Calculated properties

Crystal; Symmetry; Case; Functional; Remark; Result
AuZn5; P-62m; at 7.5 GPa; PBEsol; -; calculated VBM–CBM gap 0.00 eV
Sn₆STe₅; P3̄m1, trigonal; -4.5% biaxial strain parallel to (101̄0); PBEsol; doubtful; E_strain 27.39 meV per atom